Simulation summary

Compound & Symmetry & Functional & Remark & Result \\
\hline
Ba₁₆BeMn₇I₄₈ & P-1 & r²SCAN+U+rVV10 & the magnetic order is undecided & largest atomic magnetic moment 4.61 μB; saturation magnetization 0.02 T; energy gain of the FM state over the most stable alternative spin configuration -1 meV per magnetic atom \\
V₂SiO₅ & I4₁/amd & r2SCAN & - & largest atomic magnetic moment 1.43 μB; saturation magnetization 0.00 T; energy gain of the FM state over the most stable alternative spin configuration -73 meV per magnetic atom \\
NaFe₃O₅ & Pnnm & r²SCAN+U & - & largest atomic magnetic moment 3.94 μB; saturation magnetization 0.00 T; energy gain of the FM state over the most stable alternative spin configuration -188 meV per magnetic atom \\
BaAuGa & P63/mmc & r2SCAN & - & largest atomic magnetic moment 0.11 μB; saturation magnetization 0.00 T; spin polarization ratio at the Fermi energy (absolute value) 0.00 %; energy gain of the FM state over the most stable alternative spin configuration -20 meV per magnetic atom \\
LaFeTeO6 & P-31c & r2SCAN & - & largest atomic magnetic moment 3.94 μB; saturation magnetization 0.00 T; energy gain of the FM state over the most stable alternative spin configuration -5 meV per magnetic atom \\
Ba₃YMg₈(PO₄)₈ & P-3 & r²SCAN0 & the magnetic order is undecided & largest atomic magnetic moment 0.02 μB; saturation magnetization 0.02 T \\
Li₂RhO₃ & C2/m & r2SCAN & the magnetic order is undecided & largest atomic magnetic moment 0.55 μB; saturation magnetization 0.22 T; spin polarization ratio at the Fermi energy (absolute value) 100 %; energy gain of the FM state over the most stable alternative spin configuration 3 meV per magnetic atom \\
Ti₃AgN & Pm-3m & r2SCAN & - & largest atomic magnetic moment 0.22 μB; saturation magnetization 0.00 T; spin polarization ratio at the Fermi energy (absolute value) 0.00 %; energy gain of the FM state over the most stable alternative spin configuration -4 meV per magnetic atom \\
orthorhombic CuGeO₃ & - & r²SCAN+rVV10 & - & largest atomic magnetic moment 0.69 μB; saturation magnetization 0.00 T; energy gain of the FM state over the most stable alternative spin configuration -24.1 meV per magnetic atom \\
CrTiNbO6 & Pc & r²SCAN+U+rVV10 & - & largest atomic magnetic moment 2.40 μB; saturation magnetization 0.00 T; energy gain of the FM state over the most stable alternative spin configuration -4 meV per magnetic atom \\
Pb₁₅Zr₁₆WO₄₈ & P1 & r2SCAN & - & largest atomic magnetic moment 1.57 μB; saturation magnetization 0.00 T; energy gain of the FM state over the most stable alternative spin configuration -1 meV per magnetic atom \\
Mg7Cd16Zn8VSe32 & P1 & r²SCAN+rVV10 & the magnetic order is undecided & largest atomic magnetic moment 2.39 μB; saturation magnetization 0.02 T; energy gain of the FM state over the most stable alternative spin configuration 0.0 meV per magnetic atom \\
Zn₇Be₈IrS₁₆ & P1 & r2SCAN & the magnetic order is undecided & largest atomic magnetic moment 1.31 μB; saturation magnetization 0.06 T; energy gain of the FM state over the most stable alternative spin configuration -4 meV per magnetic atom \\
AgCrP₂Se₆ & C2 & r²SCAN+rVV10 & the magnetic order is undecided & largest atomic magnetic moment 2.92 μB; saturation magnetization 0.15 T; energy gain of the FM state over the most stable alternative spin configuration 0.0 meV per magnetic atom \\
Mn4FeAl5 & P4/mmm & r2SCAN & - & largest atomic magnetic moment 3.15 μB; saturation magnetization 0.00 T; spin polarization ratio at the Fermi energy (absolute value) 0.00 %; energy gain of the FM state over the most stable alternative spin configuration -40 meV per magnetic atom \\
La₂InO₂ & I4/mmm & PBEsol & the magnetic order is undecided & largest atomic magnetic moment 0.41 μB; saturation magnetization 0.00 T; spin polarization ratio at the Fermi energy (absolute value) 0.00 %; energy gain of the FM state over the most stable alternative spin configuration -1 meV per magnetic atom \\